Simulation summary

Q: What does PBE0-D3(BJ) give for the gas-phase reaction AlBr3(PMe3) → AlBr3 + PMe3?
A: The interatomic distance from aluminum to the phosphorus atom of the leaving ligand in the reactant is 2.395 Å, the Wiberg-Mayer bond order to the leaving group (total) is 0.62, the relaxed force constant of the cleaved bond, before cleavage is 124 N/m, the q_Bader(LG), reactant (LG = leaving group) is 0.08 e and the electronic dissociation energy to frozen fragments is 224 kJ mol⁻¹.

Task: estimate the PBE0-D3(BJ) result for the gas-phase reaction AlMeCl2(PH3) → AlMeCl2 + PH3.
Answer: interatomic distance from aluminum to the phosphorus atom of the leaving ligand in the reactant 2.517 Å, Wiberg-Mayer bond order to the leaving group (total) 0.51, relaxed force constant of the cleaved bond, before cleavage 63 N/m, q_Bader(LG), reactant (LG = leaving group) 0.04 e and electronic dissociation energy to frozen fragments 100 kJ mol⁻¹

Q: What does PBE0-D3(BJ) give for the gas-phase reaction AlH3(PMe3) → AlH3 + PMe3?
A: The interatomic distance from aluminum to the phosphorus atom of the leaving ligand in the reactant is 2.445 Å, the Wiberg-Mayer bond order to the leaving group (total) is 0.65, the relaxed force constant of the cleaved bond, before cleavage is 92 N/m, the q_Bader(LG), reactant (LG = leaving group) is 0.04 e and the electronic dissociation energy to frozen fragments is 154 kJ mol⁻¹.

Task: estimate the PBE0-D3(BJ) result for the gas-phase reaction AlEt3(PH3) → AlEt3 + PH3.
Answer: interatomic distance from aluminum to the phosphorus atom of the leaving ligand in the reactant 2.585 Å, Wiberg-Mayer bond order to the leaving group (total) 0.47, relaxed force constant of the cleaved bond, before cleavage 43 N/m, q_Bader(LG), reactant (LG = leaving group) 0.03 e and electronic dissociation energy to frozen fragments 74 kJ mol⁻¹